Computed values

diamond cubic Si [Fd-3m], Sn on Si's site next to interstitial N, charge 0, spin 1/2, about Cs symmetry, nucleus: Si with 3 Si at 2.34 to 2.37 Å and 1 Sn at 2.64 Å, 5.77 Å from the atom with the most spin
functional: HSE06
remark: sensitive to the k-mesh; the isotropic part lacks core polarization
weakest principal silicon-29 hyperfine coupling: -88.7 MHz
²⁹Si A-tensor principal component of second-largest magnitude: -89.3 MHz
²⁹Si principal hyperfine coupling constant of largest magnitude: -115 MHz

beta-Si3N4, point defect C_i, charge 0, spin 1, about Cs symmetry, nucleus: Si with 3 N at 1.71 to 1.74 Å and 1 C at 1.86 Å, 2.35 Å from the atom with the most spin
functional: HSE06
remark: the isotropic part lacks core polarization
weakest principal silicon-29 hyperfine coupling: -37.8 MHz
²⁹Si A-tensor principal component of second-largest magnitude: -38.5 MHz
²⁹Si principal hyperfine coupling constant of largest magnitude: -49.2 MHz

4H-SiC [P6_3mc, hexagonal], point defect B_C, 4H polytype, charge +1, spin 1, on the quasi-cubic site of C, about Cs symmetry, nucleus: Si with 3 C at 1.88 to 1.89 Å and 1 B at 1.93 Å, 1.93 Å from the atom with the most spin
functional: HSE06
remark: the ground state is unsure; the isotropic part lacks core polarization
weakest principal silicon-29 hyperfine coupling: 17.7 MHz
²⁹Si A-tensor principal component of second-largest magnitude: 17.8 MHz
²⁹Si principal hyperfine coupling constant of largest magnitude: 18.9 MHz

sinoite (Si2N2O), point defect Fe_Si, charge -2, spin 2, about C1 symmetry, nucleus: Si with 1 O at 1.65 Å and 3 N at 1.65 to 1.75 Å, 3.06 Å from the atom with the most spin
functional: HSE06
remark: the isotropic part lacks core polarization
weakest principal silicon-29 hyperfine coupling: -1.47 MHz
²⁹Si A-tensor principal component of second-largest magnitude: -1.90 MHz
²⁹Si principal hyperfine coupling constant of largest magnitude: -3.29 MHz

zinc-blende Si0.5Ge0.5 [F-43m, cubic], V_Si-B_Si associate, an ordered alloy, charge -1, spin 1, about Cs symmetry, nucleus: Si with 4 Ge at 2.40 to 2.41 Å, 6.19 Å from the atom with the most spin, mean of 2 alike
functional: HSE06
remark: the isotropic part lacks core polarization
weakest principal silicon-29 hyperfine coupling: -4.07 MHz
²⁹Si A-tensor principal component of second-largest magnitude: -4.23 MHz
²⁹Si principal hyperfine coupling constant of largest magnitude: -7.51 MHz

alpha-quartz SiO2 [P3_221, trigonal], point defect Nb_Si, charge -1, spin 1, about C2 symmetry, nucleus: Si with 4 O at 1.58 to 1.63 Å, 3.17 Å from the atom with the most spin, mean of 2 alike
functional: HSE06
remark: the isotropic part lacks core polarization
weakest principal silicon-29 hyperfine coupling: -9.63 MHz
²⁹Si A-tensor principal component of second-largest magnitude: -10.0 MHz
²⁹Si principal hyperfine coupling constant of largest magnitude: -12.4 MHz